Computed values

Hf1 Mn1 Zn1 [Ama2], on the lattice of TaMnZn
functional: PBE
average nearest-neighbor distance: 2.484 Å
mean distance d_avg of the 16 nearest atoms from the Hf site: 2.917 Å

O6 Sn1 Sr2 Ti1 [P4/mmm], on the lattice of Ba2TiSnO6
functional: PBEsol
average nearest-neighbor distance: 2.171 Å
mean distance d_avg of the 12 nearest atoms from the Sr site: 2.871 Å

Al2 Bi1 Ni6 Sb1 [Pmm2], on the lattice of Ni6In2BiSb
functional: r2SCAN
average nearest-neighbor distance: 2.468 Å
mean distance d_avg of the 8 nearest atoms from the Al site: 2.690 Å

Al1 Ir2 Ti1 [P4/mmm], on the lattice of TiCo2Al
functional: PBE
average nearest-neighbor distance: 2.525 Å
mean distance d_avg of the 8 nearest atoms from the Ir site: 2.525 Å